Calculated properties

gaseous Ag(hfac)(SMe2), hfac: hexafluoroacetylacetonato by PBE0-D3(BJ) → closest Ag-O separation between the central atom and its ligands 2.131 Å, longest silver-oxygen distance from centre to ligand 2.408 Å, d(Ag-S), centre to ligand 2.383 Å, partial charge on the central Ag from IAO population analysis 0.60 e, net atomic charge of the central silver atom by Bader partitioning 0.57 e
gaseous Ag(hfac)(PMe3), hfac: hexafluoroacetylacetonato by PBE0-D3(BJ) → closest Ag-O separation between the central atom and its ligands 2.236 Å, longest silver-oxygen distance from centre to ligand 2.243 Å, d(Ag-P), centre to ligand 2.317 Å, partial charge on the central Ag from IAO population analysis 0.58 e, net atomic charge of the central silver atom by Bader partitioning 0.47 e